Simulation summary

- GaAlSe2 (space group P-3m1): HSE06+D3 theoretical band gap 1.6 eV
- gallium-doped Si–14% Ge alloy grown at 800 °C with a dopant concentration of 10^19.5 cm⁻³: our DFT code (r2SCAN) (remark: an upper limit) log₁₀(compensating charge density/cm⁻³) 12
- ZnGe5AsF (space group Imma): r2SCAN meta-GGA net spin moment 0.0 μ_B/atom
- GaSb with 20% GaAs, doped with 10^19.2 cm⁻³ Zn, grown at 680 °C with anion share 0.42: HSE (33% exact exchange) defect energies in mass action log10 p (cm^-3) 19.20, log₁₀(compensating charge density/cm⁻³) 12.95, dopant supersaturation -0.534 eV
- Sc2CBr2 (space group R-3m): HSE06 hybrid DFT theoretical minimum direct band gap 2.02 eV
- Ca3AlN3 (space group Pnma): r2SCAN meta-GGA theoretical band gap 2.5 eV
- NaCaPtSn(100) (space group F-43m), a different cut: r2SCAN meta-GGA γ_surf 0.6 J m-2
- lead fluosilicate (PbSiF6) (space group R-3): r2SCAN meta-GGA hole self-trapping energy 1.46 eV, self-trapped hole (STH) level above E_v 4.01 eV
- La3ThN4 (space group Pm-3m): DFT (PBE) net spin moment 0.0 μ_B/atom
- Cd-substituted ATO-type GaPO4 in the H form: r2SCAN-D4 geometry with tabulated atomic radii pore limiting diameter 3.6 Å
- SiC: 4H-SiC with 3 O added, structure 4e7095: our DFT code (PBEsol) energy referenced to the starting point 0.18 eV
- Ca2PbZr3N4 (space group R-3m): r2SCAN meta-GGA net spin moment 0.0 μ_B/atom
- zinc-blende aluminium nitride(110): r2SCAN+rVV10 VBM depth below vacuum 5.8 eV; vs experimental value: AlN (P63mc): ionisation energy 9.5 eV (air-exposed epitaxial film, unchanged after sputter and anneal, synchrotron ARUPS)
- CuPt2S4 (space group Fd-3m): r2SCAN meta-GGA theoretical band gap 0.0 eV
- KH4F5 (space group Cmcm): r2SCAN+rVV10 theoretical band gap 8.2 eV
- Cs2Cd2O3 (space group C2/m): r2SCAN+rVV10 calculated density 5.92 g/cc, atomization energy per atom 3.12 eV per atom
- Y3SbO7 (space group Cmcm): r2SCAN meta-GGA volume 13 Å^3/atom
- Ba3Sc2O5Se (space group P4/mmm): r2SCAN meta-GGA net spin moment 0.0 μ_B/atom
- Pr2Pt (space group Pnma): r2SCAN meta-GGA (remark: 4f levels left out) theoretical band gap 0.0 eV
- LaGdCu4 (space group P6/mmm): r2SCAN meta-GGA E_f -0.2 eV per atom
- KTh2Si6 (space group P-3m1): DFT (PBE) E_f -0.4 eV per atom
- B20 PdGa(100): learned potential, on a structure that it relaxed and DFT didn't C adsorption energy from a machine-learned potential (structure relaxed with the same potential) 4.06 eV, CH3 adsorption energy from relaxation with a machine-learned potential 0.83 eV, carbon adsorption energy minus CH3 adsorption energy, relaxed and evaluated with a machine-learning interatomic potential 3.23 eV
- 360 °C-grown SnSe + 35% SnS alloy (anion share 1, Na dopant at 10^17 atoms/cm³): VASP (PBEsol with hybrid band edges) log10 p (cm^-3) 18.46, log10 of the solubility limit in cm⁻³ 19.74, dopant supersaturation -0.516 eV
- PbTi(BO3)2 (space group R-3): HSE06 hybrid DFT theoretical band gap 3.9 eV